At the r²SCAN level, V₄CoRh₄ [I4/mmm, no. 139] shows a mean atoms-in-molecules (AIM) charge on V of 0.87 e, a mean atoms-in-molecules (AIM) charge on Co of -0.08 e and a mean atoms-in-molecules (AIM) charge on Rh of -0.85 e.
At the r²SCAN+rVV10 level, Rb₂Pd₄U₆Se₁₇ [P4/mnc, no. 128] shows a mean atoms-in-molecules (AIM) charge on Rb of 0.82 e, a mean atoms-in-molecules (AIM) charge on Pd of 0.07 e, a mean atoms-in-molecules (AIM) charge on U of 1.96 e and a mean atoms-in-molecules (AIM) charge on Se of -0.81 e.
At the r²SCAN level, La₂PtCu₃As₄ [P4̄m2, no. 115] shows a mean atoms-in-molecules (AIM) charge on La of 1.63 e, a mean atoms-in-molecules (AIM) charge on Pt of -0.82 e, a mean atoms-in-molecules (AIM) charge on Cu of 0.07 e and a mean atoms-in-molecules (AIM) charge on As of -0.66 e.
According to r²SCAN, Sc₂Ti₂Sn₂N [I4/mmm, no. 139] has a mean atoms-in-molecules (AIM) charge on Sc of 1.50 e, a mean atoms-in-molecules (AIM) charge on Ti of 1.25 e, a mean atoms-in-molecules (AIM) charge on Sn of -1.77 e and a mean atoms-in-molecules (AIM) charge on N of -1.96 e.
At the r²SCAN+rVV10 level, C₈H₁₃NO₆ [P2₁, no. 4] shows a mean atoms-in-molecules (AIM) charge on C of 0.40 e, a mean atoms-in-molecules (AIM) charge on H of 0.15 e, a mean atoms-in-molecules (AIM) charge on O of -0.93 e and a mean atoms-in-molecules (AIM) charge on N of 0.45 e.
According to r²SCAN+U+rVV10, V₃SeI₃Br₄ [P1, no. 1] has a mean atoms-in-molecules (AIM) charge on V of 1.49 e, a mean atoms-in-molecules (AIM) charge on Se of -0.83 e, a mean atoms-in-molecules (AIM) charge on I of -0.43 e and a mean atoms-in-molecules (AIM) charge on Br of -0.59 e.
At the r²SCAN+rVV10 level, Rb₂NiPt₂Se₄ [Fmmm, no. 69] shows a mean atoms-in-molecules (AIM) charge on Rb of 0.81 e, a mean atoms-in-molecules (AIM) charge on Ni of 0.37 e, a mean atoms-in-molecules (AIM) charge on Pt of -0.11 e and a mean atoms-in-molecules (AIM) charge on Se of -0.44 e.
According to r²SCAN+rVV10, C₁₄H₂₆AuF₆N₁₀Ni₂O₄P [P1̄, no. 2] has a mean atoms-in-molecules (AIM) charge on H of 0.19 e and a mean atoms-in-molecules (AIM) charge on F of -0.83 e.
At the r²SCAN level, La₄GeSiN [Cmcm, no. 63] shows a mean atoms-in-molecules (AIM) charge on La of 1.46 e, a mean atoms-in-molecules (AIM) charge on Ge of -2.01 e, a mean atoms-in-molecules (AIM) charge on Si of -2.03 e and a mean atoms-in-molecules (AIM) charge on N of -1.79 e.
According to r²SCAN, CsNa₂VO₄ [I4̄2m, no. 121] has a mean atoms-in-molecules (AIM) charge on Cs of 0.83 e, a mean atoms-in-molecules (AIM) charge on Na of 0.89 e, a mean atoms-in-molecules (AIM) charge on V of 2.23 e and a mean atoms-in-molecules (AIM) charge on O of -1.21 e.
According to r²SCAN+U+rVV10, Rb₃Mn₂Br₈ [R3̄m, no. 166] has a mean atoms-in-molecules (AIM) charge on Rb of 0.87 e, a mean atoms-in-molecules (AIM) charge on Mn of 1.33 e and a mean atoms-in-molecules (AIM) charge on Br of -0.66 e.
At the r²SCAN level, Nb₂Ni₃Ga [Fmmm, no. 69] shows a mean atoms-in-molecules (AIM) charge on Nb of 0.97 e, a mean atoms-in-molecules (AIM) charge on Ni of -0.57 e and a mean atoms-in-molecules (AIM) charge on Ga of -0.23 e.
According to r²SCAN+U, Ba₄La₂Cu₂O₉ [P4̄n2, no. 118] has a mean atoms-in-molecules (AIM) charge on Ba of 1.51 e, a mean atoms-in-molecules (AIM) charge on La of 2.06 e, a mean atoms-in-molecules (AIM) charge on Cu of 1.03 e and a mean atoms-in-molecules (AIM) charge on O of -1.36 e.
According to r²SCAN, La2Pd3Zn4In [P-4m2] has a mean atoms-in-molecules (AIM) charge on La of 1.56 e, a mean atoms-in-molecules (AIM) charge on Pd of -0.99 e, a mean atoms-in-molecules (AIM) charge on Zn of -0.04 e and a mean atoms-in-molecules (AIM) charge on In of 0.01 e.
According to r²SCAN, rock-salt MgSe [Fm3̄m, no. 225] has a mean atoms-in-molecules (AIM) charge on Mg of 1.69 e and a mean atoms-in-molecules (AIM) charge on Se of -1.69 e.
According to r²SCAN+rVV10, AgBiTe₂ [Pnma, no. 62] has a mean atoms-in-molecules (AIM) charge on Ag of 0.19 e, a mean atoms-in-molecules (AIM) charge on Bi of 0.80 e and a mean atoms-in-molecules (AIM) charge on Te of -0.50 e.
At the r²SCAN+U level, Sr3LaMn2Ti2O12 [P1] shows a mean atoms-in-molecules (AIM) charge on Sr of 1.62 e, a mean atoms-in-molecules (AIM) charge on La of 2.17 e, a mean atoms-in-molecules (AIM) charge on Mn of 1.92 e, a mean atoms-in-molecules (AIM) charge on Ti of 2.36 e and a mean atoms-in-molecules (AIM) charge on O of -1.30 e.
According to r²SCAN+rVV10, SrTeS3 [Pna21] has a mean atoms-in-molecules (AIM) charge on Sr of 1.58 e, a mean atoms-in-molecules (AIM) charge on Te of 1.25 e and a mean atoms-in-molecules (AIM) charge on S of -0.94 e.
At the r²SCAN+rVV10 level, AgBiSbS₄ [Imma, no. 74] shows a mean atoms-in-molecules (AIM) charge on Ag of 0.50 e, a mean atoms-in-molecules (AIM) charge on Bi of 1.37 e, a mean atoms-in-molecules (AIM) charge on Sb of 1.42 e and a mean atoms-in-molecules (AIM) charge on S of -0.82 e.
At the r²SCAN+rVV10 level, CsZn2Br5 [P21/m] shows a mean atoms-in-molecules (AIM) charge on Cs of 0.86 e, a mean atoms-in-molecules (AIM) charge on Zn of 1.01 e and a mean atoms-in-molecules (AIM) charge on Br of -0.58 e.
According to r²SCAN+rVV10, C₁₀H₈Br₂CuN₂ [C2/c, no. 15] has a mean atoms-in-molecules (AIM) charge on N of -1.31 e, a mean atoms-in-molecules (AIM) charge on H of 0.10 e, a mean atoms-in-molecules (AIM) charge on Cu of 0.97 e, a mean atoms-in-molecules (AIM) charge on C of 0.20 e and a mean atoms-in-molecules (AIM) charge on Br of -0.58 e.
At the r²SCAN+rVV10 level, SrEuAu₂Sb₂ [P3̄m1, no. 164] shows a mean atoms-in-molecules (AIM) charge on Sr of 1.45 e, a mean atoms-in-molecules (AIM) charge on Eu of 1.40 e, a mean atoms-in-molecules (AIM) charge on Au of -0.89 e and a mean atoms-in-molecules (AIM) charge on Sb of -0.54 e.
At the r²SCAN level, Li2MgPd2ZnGa2 [P-4m2] shows a mean atoms-in-molecules (AIM) charge on Li of 0.84 e, a mean atoms-in-molecules (AIM) charge on Mg of 1.54 e, a mean atoms-in-molecules (AIM) charge on Pd of -1.44 e, a mean atoms-in-molecules (AIM) charge on Zn of 0.12 e and a mean atoms-in-molecules (AIM) charge on Ga of -0.23 e.
According to r²SCAN, Y2Zn5Al3 [P-4m2] has a mean atoms-in-molecules (AIM) charge on Y of 1.63 e, a mean atoms-in-molecules (AIM) charge on Zn of -0.68 e and a mean atoms-in-molecules (AIM) charge on Al of 0.05 e.
At the r²SCAN+rVV10 level, La₅ScSe₆ [C2/m, no. 12] shows a mean atoms-in-molecules (AIM) charge on La of 1.51 e, a mean atoms-in-molecules (AIM) charge on Sc of 1.64 e and a mean atoms-in-molecules (AIM) charge on Se of -1.53 e.
At the r²SCAN level, Y₂MgRh₂ [Immm, no. 71] shows a mean atoms-in-molecules (AIM) charge on Y of 1.58 e, a mean atoms-in-molecules (AIM) charge on Mg of 1.39 e and a mean atoms-in-molecules (AIM) charge on Rh of -2.28 e.
According to r²SCAN, TbPdSb2 [P4/nmm] has a mean atoms-in-molecules (AIM) charge on Tb of 1.60 e, a mean atoms-in-molecules (AIM) charge on Pd of -0.63 e and a mean atoms-in-molecules (AIM) charge on Sb of -0.49 e.
According to r²SCAN, La₃Ir₂Zn₄ [C2/m, no. 12] has a mean atoms-in-molecules (AIM) charge on La of 1.46 e, a mean atoms-in-molecules (AIM) charge on Ir of -1.61 e and a mean atoms-in-molecules (AIM) charge on Zn of -0.29 e.
At the r²SCAN+rVV10 level, MnPt₂Te₆ [C2/m, no. 12] shows a mean atoms-in-molecules (AIM) charge on Mn of 0.87 e, a mean atoms-in-molecules (AIM) charge on Pt of -0.42 e and a mean atoms-in-molecules (AIM) charge on Te of -0.01 e.
At the r²SCAN level, BaSrAu₂In₂ [P3̄m1, no. 164] shows a mean atoms-in-molecules (AIM) charge on Ba of 1.29 e, a mean atoms-in-molecules (AIM) charge on Sr of 1.39 e, a mean atoms-in-molecules (AIM) charge on Au of -1.28 e and a mean atoms-in-molecules (AIM) charge on In of -0.06 e.
According to r²SCAN+rVV10, Ag₄HfTe₄ [I4̄2m, no. 121] has a mean atoms-in-molecules (AIM) charge on Ag of 0.09 e, a mean atoms-in-molecules (AIM) charge on Hf of 1.72 e and a mean atoms-in-molecules (AIM) charge on Te of -0.52 e.
According to r²SCAN+rVV10, Sr₃ScP₃ [Pnma, no. 62] has a mean atoms-in-molecules (AIM) charge on Sr of 1.42 e, a mean atoms-in-molecules (AIM) charge on Sc of 1.63 e and a mean atoms-in-molecules (AIM) charge on P of -1.97 e.